Simulation summary

B3LYP-D4/C-PCM predicts that the aqueous scission of the silicon–nitrogen bond in Si(CH₂SiH₃)(OH)₂-NHSiH₃ (a molecular model for SiCN) by H₃PO₄ in the presence of H₃O⁺ (associative mechanism, 3 additional explicit waters, preformed etchant complex at 1 mol/L) (remark: this method missed its lab check; ωB97M-V's Si-N barriers are far below those from measured etch rates) has a Gibbs energy rise at 25 °C (between the two points that set ωB97M-V's barrier) of 31.3 kJ/mol.
HSE06 on r2SCAN+rVV10 geometries gives wurtzite AlN co-doped with Zn (8.33% of cation sites) and Zr (8.33% of cation sites) (film orientation (0001), -1% biaxial strain, single quasi-random Al₄₀Zn₄Zr₄N₄₈ supercell, lowest unconstrained path located for switching 48 formula units) (remark: not checked against measurements) a switching barrier of 83.1 meV per formula unit.
TASK on r2SCAN+rVV10 geometries predicts that an MFM capacitor at V = 0 (film: Pca21 Hf₀.₅Zr₀.₅O₂ (111), both electrodes: Ru (0001)) (6 cation layers thick, ordered cation sublattice, hcp Ru matched to the film's in-plane cell, single-domain model with abrupt interfaces, polarization taken relative to cubic fluorite, Mo-substituted first electrode plane at the top interface, polarization pointing away from that interface) (remark: not checked against measurements) has an out-of-plane electric field in the film (negative if it opposes the polarization) of 6.7 MV/cm.
RPBE ΔSCF on r2SCAN+rVV10 geometries gives a surface Ti atom (bonded to H and 9 Ti, and to O of the adsorbate; 0.2 Å above the adsorbate-free surface's top heavy atom) beside reacted HCOOH (split into CHO2 (on Ti) and H (on Ti)) on bare Ti(0001) (coverage 0.84 per nm²) (remark: its lab check passed, but had no case like this; other products may be lower) a core-level Ti 2p3/2 binding energy (from the Fermi level, calibrated to one measured line) of 454.01 eV and a core-level Ti 2p3/2 binding-energy shift (relative to the substrate's own line) of 0.28 eV.
r2SCAN+rVV10 predicts that the etch step *Zr + *OH + HF(g) + HF(g) → *Zr-F + HF(g) + H2O(g) (HF turning OH into H2O, with a second HF as the proton's relay) on hydroxylated monoclinic ZrO2(-111), with 2.3 terminal OH, 2.3 bridging OH and 2.3 H2O per nm² (1.33 nm² cell) (remark: not checked against measurements; the product is barely a minimum) has a reaction energy (from the separated reactants to the adsorbed products, before desorption) of -1.85 eV and a desorption energy of both gaseous products of 1.34 eV.
r2SCAN+rVV10//rev-vdW-DF2 gives the reaction SiHCl₃* → SiHCl₂* + Cl* on Si-terminated CoSi₂(111) precovered with 1.8 PF₃ per nm² (periodic surface cell of 1.12 square nanometres) (remark: not checked against measurements) a reaction energy (each species adsorbed separately) of -0.73 eV.
PBEsol on HSE06 geometries gives Pb on Si's site in beta-Si3N4 (P63/m) (charge -1, spin 1/2, about Cs symmetry, nucleus: Pb with 4 N at 2.12 to 2.15 Å, part of the defect and with the most spin) (remark: this charge is never the stable one) a net spin on the atom (in its Voronoi cell) of 0.274 electrons.
HSE06 on r2SCAN geometries predicts that Si-substituted InAlP₂ (P-4m2, 6.25% of In atoms replaced, dopant density 6.8×10²⁰ cm⁻³) (periodically doped ordered alloy, neutral impurities, r2SCAN cell parameters from before doping, excluding SOC) (remark: not checked against measurements) has a Fermi level above the conduction band edge (undoped host with as many electrons in rigid bands) of 0.297 eV and a density of states at the Fermi level (undoped host with as many electrons in rigid bands) of 4.6e+21 per eV per cm³.
r2SCAN on HSE06 geometries predicts that interstitial Mo in wurtzite GaN (P63mc) (charge +2, spin 1, about Cs symmetry, nucleus: Mo with 6 N at 2.08 to 2.43 Å and 5 Ga at 2.31 to 2.69 Å, part of the defect and with the most spin) (remark: transition-metal guests' couplings missed their lab check; the orbital term is left out, and may be large) has an isotropic ⁹⁵Mo hyperfine coupling a of 74.3 MHz and an axial ⁹⁵Mo hyperfine coupling b (A∥ = a + 2b) of -9.87 MHz.
harmonic transition-state theory on RPBE//rev-vdW-DF2 predicts that the reaction Mo(Cp)* + H* → Mo* + CpH* on Mo/N-terminated β-Mo2N(001) (remark: only an estimate, as no saddle converged) has a log10 of the backward rate constant in s⁻¹ (300 °C, per site at unit coverages) of 7.3.
DFT-PBEsol gives an isolated Ta adatom on Rh(111) under 3% biaxial tensile strain a distance to the nearest Rh atom (at the easiest hop's saddle) of 2.26 Å, a height above the clean surface's outermost atom (at the easiest hop's saddle) of 1.58 Å, a Bader charge (at the easiest hop's saddle) of 1.03 e and a magnitude of its Hirshfeld spin moment (at the easiest hop's saddle) of 0.00 μB.
DFT-HSE06 gives a Zr atom occupying a La lattice site (Zr_La) in A-La₂O₃ (charge 0, spin 1/2, about Cs symmetry, nucleus: La with 7 O at 2.32 to 2.79 Å, 3.72 Å from the atom with the most spin) (remark: hardly checked against measurements for such a metal; this charge is never the stable one; the isotropic part lacks core polarization) an isotropic ¹³⁹La hyperfine coupling a of 47.9 MHz and an axial ¹³⁹La hyperfine coupling b (A∥ = a + 2b) of -0.94 MHz.
HSE06-D3(BJ)//r2SCAN+rVV10 predicts that the ligand transfer F* + BCl3 → Cl* + BFCl2, which hands Cl to a top Sn atom (originally bonded to 6 F; already with 2 Cl in place of as many F) on SnF4(001) (1.65 nm² cell) (remark: not checked against measurements) has an adsorption energy before reaction (negative if bound) of -0.32 eV and a reaction energy (from the separated reactants to the adsorbed products, before desorption) of 0.38 eV.
DFT-PBEsol predicts that the band of the O-H stretch of OH bonded to Ga (one mode per cell) at the reacting site after the step O-AlCl2* + H2O → O-AlCl(OH)* + HCl (earlier: AlCl3 monomer binds at O-H and loses Cl as HCl) on amorphous InGaZnO4 with 6.9 OH per nm² (1.2 nm² cell) (remark: one small patch, and a learned potential made the glass; the product may have lower forms) has a mean length of the stretching bonds of 0.972 Å.
DFT-PBEsol predicts that H diffusion along the coincidence interface of Cu(111) with N-terminated wurtzite AlN(000-1) (matched at 13:9 surface cells, rotated by 13.9°, AlN strained by -2.2% and -2.2%) (remark: the same calculation in r2SCAN missed its lab check; an idealized interface; the cell's two interfaces act on each other across the thin layer) has an energy of the substitutional H above the most stable state of H there of 0.08 eV.
rev-vdW-DF2 gives the band of the skeletal bend at C bonded to O and W (mixed with the skeletal bend at W bonded to five C and four Ru; the higher in wavenumber of 2 such; 5 modes per cell) at the reacting site before the step W(CO)5* → W(CO)4* + CO* (earlier: W(CO)6 dissociates at its bond to CO) on bare Ru(0001) (1.0 nm² cell) (remark: such values missed their lab check in r2SCAN+rVV10) a harmonic wavenumber (intensity-weighted mean) of 490 cm-1.
rev-vdW-DF2 predicts that Al(CH₃)Cl* dissociation to AlCl* + CH₃* on NiAl(100)-Al (remark: this method puts whole depositions too far uphill) has a reaction energy (each species adsorbed separately) of -0.46 eV.
DFT-PBEsol gives a single Pt adatom on W(211) (remark: the same calculation in r2SCAN+rVV10 missed its lab check on metal adatoms) an adsorption energy from the free atom (negative if bound) of -7.411 eV.
r2SCAN+rVV10 gives the band of the W-C stretch of C bonded to three Mo, O and W (one mode per cell) at the reacting site after the step W(CO)6 → W(CO)5* + CO* on bare Mo(110) (1.1 nm² cell) (remark: such values missed their lab check in r2SCAN+rVV10; the product may have lower forms) a harmonic wavenumber of 391 cm-1.
rev-vdW-DF2 + harmonic transition-state theory predicts that outward diffusion of P at the Pd(111) surface (1.7 P atoms/nm², from its most stable site up to 2.15 Å deep to that on the surface) (remark: not checked against measurements) has a log10 of the rate constant in s⁻¹ (200 °C) of 0.5, a log10 of the rate constant in s⁻¹ (300 °C) of 2.7 and a log10 of the rate constant in s⁻¹ (400 °C) of 4.3.
r2SCAN+rVV10 gives the ligand transfer F* + AlCl(CH3)2 → CH3* + AlFCl(CH3), which hands CH3 to a top Ti atom (originally bonded to 4 O and 2 F) on fluorinated anatase TiO₂(101) at an F density of 10.3 per nm² (in-plane supercell area: 1.16 nm2) (remark: not checked against measurements) a reaction energy (from the separated reactants to the separated products) of -0.01 eV, a reaction energy (from the separated reactants to the adsorbed products, before desorption) of -0.82 eV and a desorption energy of the gaseous product of 0.82 eV.
ωB97X-D3(BJ) gives the transition state of the gas-phase ligand exchange NbH3Cp2 + AlCl3 → NbH3CpCl + AlCpCl2 (singlet channel, step 2 out of 2) a magnitude of the imaginary frequency of 88 cm-1, a Nb-Cl distance (additional bond between the two reactants) of 2.63 Å, a Nb-Cl Mayer bond order (additional bond between the two reactants) of 0.44 and a total Hirshfeld charge on the first reactant's atoms of 0.08 e.
PBEsol ΔSCF on r2SCAN+rVV10 geometries predicts that a C atom (bonded to 3 H and N; one of 10 alike) of intact adsorbed Ta(NMe2)5 on hydroxylated monoclinic HfO₂ (1̄11) facet with 2.3 terminal OH and 2.3 μ-OH groups per nm² (θ = 0.76 nm⁻²) (remark: not checked against measurements; at best metastable, as a reacted form is lower) has a core-level C 1s binding-energy shift (relative to C bonded to 3 H and N in gaseous Ta(NMe2)5) of -0.42 eV.
HSE06+D3(BJ)//r2SCAN+rVV10 gives a 2-atom Re cluster on monolayer 1T-SnS2 (lowest form found, including any reaction with the surface) (remark: the same calculation in r2SCAN+rVV10 missed its lab check; it reacts with the surface, and a lower structure may well be missing) a binding energy per atom against free atoms (positive if bound) of 5.36 eV.